## BaCaAsBr (space group R3̄m)
DFT-r2SCAN results
remark: doubtful
harmonic average of the effective mass of holes over crystal directions: 8.567 m₀

## Ge₄SnSTe₂Se₂ (space group C2/m)
DFT-r2SCAN results
remark: doubtful: the gap is so narrow that the bands may be inverted
harmonic average of the effective mass of holes over crystal directions: 0.069 m₀

## SbNO (space group I2₁2₁2₁)
DFT (LDA) results
harmonic average of the effective mass of holes over crystal directions: 2.046 m₀

## Y3NbO7 (space group Pnma)
DFT (LDA) results
harmonic average of the effective mass of holes over crystal directions: 3.094 m₀

## β-vanadium pentoxide
r2SCAN+D3(BJ) results
harmonic average of the effective mass of holes over crystal directions: 2.354 m₀

## Pb₇SnTe₈ (space group Fm3̄m)
DFT-PBEsol results
remark: doubtful: the gap is so narrow that the bands may be inverted
harmonic average of the effective mass of holes over crystal directions: 0.055 m₀

## AlPSSe₃ (space group P1)
HISS+SOC results
remark: doubtful
harmonic average of the effective mass of holes over crystal directions: 1.023 m₀

## Cs2CaZn2S4 (space group C2/m)
DFT-PBEsol results
harmonic average of the effective mass of holes over crystal directions: 0.759 m₀

## tetragonal CHN, external pressure of 1 GPa
rev-vdW-DF2 results
remark: doubtful
harmonic average of the effective mass of holes over crystal directions: 2.410 m₀

## cadmium metaborate (CdB₂O₄) (space group I4/m), uniaxially strained by -1.2% along [001]
rev-vdW-DF2 results
harmonic average of the effective mass of holes over crystal directions: 1.618 m₀

## Zr2Pt2GaBi (space group I-42d), -1% biaxial strain in the (110) plane
DFT-r2SCAN results
harmonic average of the effective mass of holes over crystal directions: 0.475 m₀
elastic strain energy: 3.178 meV per atom
average in-plane stress (σxx + σyy)/2 (tensile > 0): -2.434 GPa

## Ag₂CdSiS₂Se₂ (space group C2), uniaxially strained by -0.8% along [010]
DFT-PBEsol results
harmonic average of the effective mass of holes over crystal directions: 0.978 m₀
elastic strain energy: 0.145 meV per atom
longitudinal stress in uniaxial tension (+) or compression (−): -0.229 GPa

## LiSb₃O₈ (space group C2/m)
DFT-r2SCAN results
remark: doubtful
harmonic average of the effective mass of holes over crystal directions: 1.717 m₀

## Ag₂InAsS₄ (space group I4̄)
DFT-r2SCAN results
remark: doubtful
harmonic average of the effective mass of holes over crystal directions: 6.988 m₀

## ZnAg₂SnS₄ (space group I222)
DFT-PBEsol results
harmonic average of the effective mass of holes over crystal directions: 0.428 m₀

## Cd₂Mg₅S₄Se₃ (space group R3m)
DFT-PBEsol results
harmonic average of the effective mass of holes over crystal directions: 0.453 m₀

## HgB₂C₈N₈ (space group P3̄m1)
r2SCAN+D3(BJ) results
remark: doubtful
harmonic average of the effective mass of holes over crystal directions: 3.502 m₀

## Zn3SSeTe (space group Imm2), +3% uniaxial strain along [010], other dimensions held
DFT-r2SCAN results
harmonic average of the effective mass of holes over crystal directions: 0.293 m₀
elastic strain energy: 6.702 meV per atom
longitudinal stress in uniaxial tension (+) or compression (−): 3.065 GPa

## RbTaCl₆ (space group Cmme), external pressure of 2.5 GPa
r2SCAN+D3(BJ) results
harmonic average of the effective mass of holes over crystal directions: 2.455 m₀

## A-lanthanum oxide, +4.5% shear deformation between [11̄00] and [0001]
DFT-HSE06 results
remark: doubtful
harmonic average of the effective mass of holes over crystal directions: 1.523 m₀

## PbCdSe2 (space group P63mc)
DFT-r2SCAN results
harmonic average of the effective mass of holes over crystal directions: 1.268 m₀

## C2H6Hg (space group P21/c)
SCAN+rVV10 results
remark: doubtful
harmonic average of the effective mass of holes over crystal directions: 2.112 m₀

## Mg₄SnSe₅ (space group R3̄m), +2.25% shear deformation between [0001] and [112̄0]
DFT-PBEsol results
harmonic average of the effective mass of holes over crystal directions: 0.577 m₀
elastic strain energy: 1.469 meV per atom
shear stress: 0.970 GPa

## C₆H₈N₂O₂ (space group P2₁/c), +1.2% biaxial strain parallel to (001)
r2SCAN+D3(BJ) results
harmonic average of the effective mass of holes over crystal directions: 2.896 m₀

## Mg₂Zn₂S₃Se (space group R3m)
DFT-PBEsol results
harmonic average of the effective mass of holes over crystal directions: 0.404 m₀

## Mg₂ZnO₃ (space group I4/mmm), -1% biaxial strain parallel to (100)
DFT (LDA) results
remark: doubtful
harmonic average of the effective mass of holes over crystal directions: 0.807 m₀

## C₁₀H₆Tl₂F₄N₄ (space group C2/m)
PBEsol+D3(BJ) results
remark: doubtful
harmonic average of the effective mass of holes over crystal directions: 2.430 m₀

## chalcopyrite copper aluminum ditelluride, uniaxially strained by -0.75% along [001]
DFT-r2SCAN results
harmonic average of the effective mass of holes over crystal directions: 0.317 m₀
elastic strain energy: 0.235 meV per atom
longitudinal stress in uniaxial tension (+) or compression (−): -0.186 GPa

## KLiMnCl₆ (space group P312)
r2SCAN+rVV10 results
remark: doubtful
harmonic average of the effective mass of holes over crystal directions: 4.128 m₀

## C6H10S2 (space group P21/c), +1.5% biaxial strain in the (001) plane
rVV10 results
harmonic average of the effective mass of holes over crystal directions: 1.490 m₀
elastic strain energy: 0.224 meV per atom
average in-plane stress (σxx + σyy)/2 (tensile > 0): 0.248 GPa

## PbSrPBr (space group R3m), uniaxially strained by +0.5% along [11̄00]
rev-vdW-DF2 results
harmonic average of the effective mass of holes over crystal directions: 0.740 m₀
elastic strain energy: 0.097 meV per atom
longitudinal stress in uniaxial tension (+) or compression (−): 0.233 GPa

## C₅H₈NO₃PTe (space group P2₁/c)
HSE06+D3 results
remark: doubtful
harmonic average of the effective mass of holes over crystal directions: 5.034 m₀